compound, system, theory, remark, magnetic moment of La at the saddle point of the jump with the lowest migration barrier [μB], shortest interatomic distance to La at the saddle point of the minimum-barrier jump [Å]
lanthanum interstitial in amorphous Ti37Al27C36, "relaxed from the largest voids, mean over sites", r²SCAN, a learned potential made the glass, 0.0, 2.60